First-principles data

0.25 ML O(hcp)/Ru(0001)-(2×2), surface Ru atom (bonded to H and 9 Ru, and to Si of the adsorbate; 1.2 Å below the adsorbate-free surface's top heavy atom; one of 2 alike) beside reacted SiH3 (split into SiH2 (on O and Ru) and H (on Ru)), areal coverage of 0.99 per square nanometer by PBEsol ΔSCF on r2SCAN+rVV10 geometries (remark: its lab check passed, but had no case like this; other products may be lower) → binding energy E$_{b}$ of the ruthenium 3d5/2 level with respect to the Fermi energy after calibration to one experimental line 279.72 eV, Ru 3d5/2 core-level shift with respect to the substrate line -0.27 eV
bare RuAl(110), surface Ru atom (bonded to H, 6 Al and 4 Ru; level with the adsorbate-free surface's top heavy atom; one of 2 alike) beside reacted SiH3 (split into SiH (on Ru) and 2 × H (on Ru)), coverage 1.00 per nm² by RPBE ΔSCF on r2SCAN+rVV10 geometries (remark: its lab check passed, but had no case like this; its calibration, in a metal, may not carry over; other products may be lower) → binding energy E$_{b}$ of the ruthenium 3d5/2 level with respect to the Fermi energy after calibration to one experimental line 278.66 eV